cassiterite (SnO2), complex formed by a F-on-O substitution and an In-on-Sn substitution (F_{O}–In_{Sn}), charge +1, spin 1/2, about Cs symmetry, nucleus: In with 5 O at 2.06 to 2.29 Å and 1 F at 2.32 Å, part of the defect, 2.29 Å from the atom with the most spin by DD-PBE0 on HSE06 geometries (remark: the isotropic part lacks core polarization) → A_iso(¹¹⁵In) -50.8 MHz, axial component of the ¹¹⁵In hyperfine tensor, (A∥ − a_iso)/2 -1.92 MHz
gaseous GaH(NH2), name: amidohydridogallium by binary-encounter-Bethe (BEB) theory on G0W0 levels//ωB97X-D3(BJ) (remark: not checked against measurements) → total electron impact ionisation cross-section at 70 eV 6.71 Å², total electron impact ionisation cross-section at 100 eV 6.52 Å², total electron impact ionisation cross-section at 200 eV 5.35 Å², total electron impact ionisation cross-section at 500 eV 3.37 Å², total electron impact ionisation cross-section at 1000 eV 2.15 Å²
breaking of the Si-O bond in a cluster model of SiO2, SiF3-OSiH3, on reaction with HF2⁻ in the aqueous phase, 1 extra explicit water, etchant concentration 1 mol dm⁻³, secondary associative pathway (the lowest path found is another) by ωB97M-V/SMD//B3LYP-D4 (remark: this method missed its lab check; rough, as a constrained structure stands in for a saddle; with so few waters the barrier may be far off) → Gibbs free energy barrier at 25 °C (largest rise from the reactants or any preceding minimum) 29.8 kJ/mol
amorphous indium-gallium oxide (1:2 In:Ga), O atom (bonded to 2 In and 1 Ga; 1.59 Å from the defect) at interstitial H (charge +1; as a hydroxyl; nearest metals In at 2.5 Å, In at 2.5 Å, In at 2.7 Å, Ga at 2.7 Å and Ga at 2.7 Å) by DFT-r2SCAN (remark: such values missed their lab check; a learned potential made the glass) → ¹⁷O quadrupolar coupling constant C_Q 3.96 MHz, electric-field-gradient (EFG) asymmetry η 0.54
SiHCl2 adsorbed on Si-terminated IrSi(011) (axes b < a < c) precovered with 2.5 CH2CHCH2 per nm², 1.57 nm² cell by rev-vdW-DF2 → net adsorbate charge (Bader partitioning of the electron density) 0.33 e, work function shift upon adsorption 0.22 eV, top harmonic vibrational frequency of the adsorbed species 1742 1/cm
amorphous 1:4:1 indium-gallium-zinc oxide, Ga atom (bonded to 5 O; 3.42 Å from the defect) at an O vacancy (charge +2; the missing O was bonded to 2 Ga and 1 Zn; nearest metals Ga at 1.9 Å, Zn at 2.1 Å, Ga at 2.6 Å, Ga at 3.4 Å and Ga at 3.4 Å) by LAK on r2SCAN geometries (remark: such values missed their lab check; a learned potential made the glass; includes a lasting rearrangement of the glass) → ⁷¹Ga quadrupolar coupling constant C_Q -10.7 MHz
gaseous AgF2, name: silver difluoride by G0W0@ωB97X-D3(BJ)//ωB97X-D3(BJ) (remark: not checked against measurements) → binding energy of occupied level 7, counted from the highest, with levels of like energy grouped 16.1 eV, binding energy of occupied level 8, counted from the highest, with levels of like energy grouped 16.1 eV, binding energy of occupied level 9, counted from the highest, with levels of like energy grouped 16.7 eV, binding energy of occupied level 10, counted from the highest, with levels of like energy grouped 17.7 eV, binding energy of occupied level 11, counted from the highest, with levels of like energy grouped 34.6 eV, binding energy of occupied level 12, counted from the highest, with levels of like energy grouped 35.1 eV
diamond (C), substitutional vanadium, charge -1, spin 1, about Td symmetry, nucleus: V with 12 C at 1.82 to 2.57 Å, part of the defect and with the most spin by DFT-HSE06 → spin-up minus spin-down electron count in the atom's Voronoi cell 1.691 electrons, s-projected spin magnetization within the atom's PAW sphere 0.017 electrons, net p-electron spin within the atom's projector augmented-wave sphere 0.003 electrons, d-orbital spin population in the atom's PAW sphere 1.738 electrons